Computed values

With LDA, we obtain for Si-doped polar orthorhombic Hf0.5Zr0.5O2 (Pca2₁) with Si on 6.25% of cation sites ((111) film at -2% biaxial strain, one quasi-random Hf15Zr15Si2O64 cell, single domain, axis 1 the long one and 3 along the polarization as counted from fluorite) (remark: not checked against measurements) a stiffness matrix element C44 of 80 GPa, a stiffness matrix element C55 of 48 GPa and a stiffness matrix element C66 of 108 GPa. Calculations on cation-codoped polar orthorhombic HfO2 containing Y (6.25% of cation sites) and Nb (6.25% of cation sites) (stress-free, one quasi-random Hf28Y2Nb2O64 cell, single domain, axis 1 the long one and 3 along the polarization as counted from fluorite) with r²SCAN (remark: not checked against measurements) yield a stiffness matrix element C44 of 92 GPa, a stiffness matrix element C55 of 88 GPa and a stiffness matrix element C66 of 129 GPa. Calculations on polar Pca2₁ HfO2 containing Al on 6.25% of cation sites together with compensating O-site vacancies on 1.56% of O sites ((001) film at -1% biaxial strain, one quasi-random Hf30Al2O63 cell, single domain, axis 1 the long one and 3 along the polarization as counted from fluorite) with r²SCAN (remark: not checked against measurements) yield a stiffness matrix element C44 of 74 GPa, a stiffness matrix element C55 of 65 GPa and a stiffness matrix element C66 of 111 GPa. With HSE06, we obtain for polar Pca2₁ Hf0.5Zr0.5O2 containing Sm on 6.25% of cation sites together with compensating O-site vacancies on 1.56% of O sites (stress-free, one quasi-random Hf15Zr15Sm2O63 cell, single domain, axis 1 the long one and 3 along the polarization as counted from fluorite) (remark: not checked against measurements) a stiffness matrix element C44 of 88 GPa, a stiffness matrix element C55 of 74 GPa and a stiffness matrix element C66 of 111 GPa. Calculations on polar Pca2₁ ZrO2 containing Be on 3.12% of cation sites together with compensating O-site vacancies on 1.56% of O sites ((001) film at +2% biaxial strain, one quasi-random Zr31BeO63 cell, single domain, axis 1 the long one and 3 along the polarization as counted from fluorite) with LDA (remark: not checked against measurements) yield a stiffness matrix element C44 of 76 GPa, a stiffness matrix element C55 of 62 GPa and a stiffness matrix element C66 of 96 GPa. With LDA, we obtain for cation-codoped polar orthorhombic ZrO2 containing Sc (6.25% of cation sites) and Mo (3.12% of cation sites) (stress-free, one quasi-random Zr29Sc2MoO64 cell, single domain, axis 1 the long one and 3 along the polarization as counted from fluorite) (remark: not checked against measurements) a stiffness matrix element C44 of 84 GPa, a stiffness matrix element C55 of 89 GPa and a stiffness matrix element C66 of 126 GPa. With r²SCAN, we obtain for Sn-doped polar orthorhombic HfO2 (Pca2₁) with Sn on 3.12% of cation sites (stress-free, one quasi-random Hf31SnO64 cell, single domain, axis 1 the long one and 3 along the polarization as counted from fluorite) (remark: not checked against measurements) a stiffness matrix element C44 of 97 GPa, a stiffness matrix element C55 of 90 GPa and a stiffness matrix element C66 of 135 GPa. Calculations on Zr-substituted polar orthorhombic HfO2 (25% of cation sites) with plane-by-plane dopant filling of adjacent cation planes normal to the Pca2_1 c axis (stress-free, Hf24Zr8O64 cell, single domain, axis 1 the long one and 3 along the polarization as counted from fluorite) with r²SCAN (remark: not checked against measurements) yield a stiffness matrix element C44 of 95 GPa, a stiffness matrix element C55 of 91 GPa and a stiffness matrix element C66 of 134 GPa. Calculations on polar Pca2₁ ZrO2 containing Sc on 12.5% of cation sites together with compensating O-site vacancies on 3.12% of O sites (stress-free, one quasi-random Zr28Sc4O62 cell, single domain, axis 1 the long one and 3 along the polarization as counted from fluorite) with r²SCAN (remark: not checked against measurements; the polar phase is strongly distorted) yield a stiffness matrix element C44 of 64 GPa, a stiffness matrix element C55 of 53 GPa and a stiffness matrix element C66 of 83 GPa. With HSE06, we obtain for polar Pca2₁ Hf0.5Zr0.5O2 containing Bi on 12.5% of cation sites together with compensating O-site vacancies on 3.12% of O sites (stress-free, one quasi-random Hf14Zr14Bi4O62 cell, single domain, axis 1 the long one and 3 along the polarization as counted from fluorite) (remark: not checked against measurements) a stiffness matrix element C44 of 79 GPa, a stiffness matrix element C55 of 48 GPa and a stiffness matrix element C66 of 93 GPa. With r²SCAN, we obtain for polar Pca2₁ Hf0.5Zr0.5O2 containing Ba on 3.12% of cation sites together with compensating O-site vacancies on 1.56% of O sites ((001) film at -2% biaxial strain, one quasi-random Zr16Hf15BaO63 cell, single domain, axis 1 the long one and 3 along the polarization as counted from fluorite) (remark: not checked against measurements) a stiffness matrix element C44 of 92 GPa, a stiffness matrix element C55 of 93 GPa and a stiffness matrix element C66 of 133 GPa. With r2SCAN+rVV10, we obtain for Ce-doped polar orthorhombic HfO2 (Pca2₁) with Ce on 12.5% of cation sites ((111) film at -2% biaxial strain, one quasi-random Hf28Ce4O64 cell, single domain, axis 1 the long one and 3 along the polarization as counted from fluorite) (remark: not checked against measurements) a stiffness matrix element C44 of 93 GPa, a stiffness matrix element C55 of 94 GPa and a stiffness matrix element C66 of 132 GPa. Calculations on cation-codoped polar orthorhombic HfO2 containing In (6.25% of cation sites) and Ta (6.25% of cation sites) (stress-free, one quasi-random Hf28In2Ta2O64 cell, single domain, axis 1 the long one and 3 along the polarization as counted from fluorite) with LDA (remark: not checked against measurements) yield a stiffness matrix element C44 of 94 GPa, a stiffness matrix element C55 of 97 GPa and a stiffness matrix element C66 of 138 GPa. With r2SCAN+rVV10, we obtain for polar Pca2₁ ZrO2 containing Sc on 6.25% of cation sites together with compensating O-site vacancies on 1.56% of O sites ((001) film at -2% biaxial strain, one quasi-random Zr30Sc2O63 cell, single domain, axis 1 the long one and 3 along the polarization as counted from fluorite) (remark: not checked against measurements) a stiffness matrix element C44 of 83 GPa, a stiffness matrix element C55 of 92 GPa and a stiffness matrix element C66 of 132 GPa. Calculations on polar Pca2₁ ZrO2 containing Ba on 9.38% of cation sites together with compensating O-site vacancies on 4.69% of O sites (stress-free, one quasi-random Zr29Ba3O61 cell, single domain, axis 1 the long one and 3 along the polarization as counted from fluorite) with HSE06 (remark: not checked against measurements; the polar phase is strongly distorted) yield a stiffness matrix element C44 of 70 GPa, a stiffness matrix element C55 of 48 GPa and a stiffness matrix element C66 of 55 GPa. With LDA, we obtain for polar orthorhombic (Pca21) HfO2 with Sc on 12.5% of the cation sites and compensating vacancies on 3.12% of the O sites ((111) film at -2% biaxial strain, one quasi-random Hf28Sc4O62 cell, single domain, axis 1 the long one and 3 along the polarization as counted from fluorite) (remark: not checked against measurements) a stiffness matrix element C44 of 80 GPa, a stiffness matrix element C55 of 63 GPa and a stiffness matrix element C66 of 107 GPa. Calculations on Ti-doped polar orthorhombic Hf0.5Zr0.5O2 (Pca2₁) with Ti on 12.5% of cation sites ((111) film at 0% biaxial strain, one quasi-random Hf14Zr14Ti4O64 cell, single domain, axis 1 the long one and 3 along the polarization as counted from fluorite) with LDA (remark: not checked against measurements) yield a stiffness matrix element C44 of 86 GPa, a stiffness matrix element C55 of 89 GPa and a stiffness matrix element C66 of 132 GPa. Calculations on polar Pca2₁ Hf0.5Zr0.5O2 containing La on 6.25% of cation sites together with compensating O-site vacancies on 1.56% of O sites ((001) film at +1% biaxial strain, one quasi-random Hf15Zr15La2O63 cell, single domain, axis 1 the long one and 3 along the polarization as counted from fluorite) with r²SCAN (remark: not checked against measurements) yield a stiffness matrix element C44 of 82 GPa, a stiffness matrix element C55 of 64 GPa and a stiffness matrix element C66 of 97 GPa. With r²SCAN, we obtain for Ti-doped polar orthorhombic HfO2 (Pca2₁) with Ti on 6.25% of cation sites ((001) film at +1% biaxial strain, one quasi-random Hf30Ti2O64 cell, single domain, axis 1 the long one and 3 along the polarization as counted from fluorite) (remark: not checked against measurements) a stiffness matrix element C44 of 89 GPa, a stiffness matrix element C55 of 68 GPa and a stiffness matrix element C66 of 115 GPa. Calculations on polar Pca2₁ Hf0.5Zr0.5O2 containing Gd on 6.25% of cation sites together with compensating O-site vacancies on 1.56% of O sites ((111) film at +3% biaxial strain, one quasi-random Hf15Zr15Gd2O63 cell, single domain, axis 1 the long one and 3 along the polarization as counted from fluorite) with r²SCAN (remark: not checked against measurements; the polar phase is strongly distorted) yield a stiffness matrix element C44 of 69 GPa, a stiffness matrix element C55 of 5 GPa and a stiffness matrix element C66 of 58 GPa. Calculations on polar orthorhombic (Pca21) ZrO2 with Ti on 18.8% of the cation sites (stress-free, one quasi-random Zr26Ti6O64 cell, single domain, axis 1 the long one and 3 along the polarization as counted from fluorite) with r²SCAN (remark: not checked against measurements) yield a stiffness matrix element C44 of 74 GPa, a stiffness matrix element C55 of 41 GPa and a stiffness matrix element C66 of 91 GPa. Calculations on Te-doped polar orthorhombic Hf0.5Zr0.5O2 (Pca2₁) with Te on 3.12% of cation sites (stress-free, one quasi-random Zr16Hf15TeO64 cell, single domain, axis 1 the long one and 3 along the polarization as counted from fluorite) with r2SCAN+rVV10 (remark: not checked against measurements) yield a stiffness matrix element C44 of 93 GPa, a stiffness matrix element C55 of 94 GPa and a stiffness matrix element C66 of 129 GPa. Calculations on polar Pca2₁ ZrO2 containing Ba on 6.25% of cation sites together with compensating O-site vacancies on 3.12% of O sites ((001) film at -2% biaxial strain, one quasi-random Zr30Ba2O62 cell, single domain, axis 1 the long one and 3 along the polarization as counted from fluorite) with GGA-PBEsol (remark: not checked against measurements) yield a stiffness matrix element C44 of 80 GPa, a stiffness matrix element C55 of 80 GPa and a stiffness matrix element C66 of 109 GPa. With r2SCAN+rVV10, we obtain for the noncentrosymmetric orthorhombic Pca2₁ polymorph of ZrO2 ((111) film at +1% biaxial strain, single domain, axis 1 the long one and 3 along the polarization as counted from fluorite) (remark: not checked against measurements) a stiffness matrix element C44 of 85 GPa, a stiffness matrix element C55 of 82 GPa and a stiffness matrix element C66 of 119 GPa.